Within r²SCAN, Co at the Σ3 (111) symmetric tilt boundary about [1-10] in bcc W (1.44 solute atoms per nm²) (remark: this method missed its lab check) is found to have a segregation energy from its most stable site in bulk W (negative if bound) (most stable site) of -1.55 eV.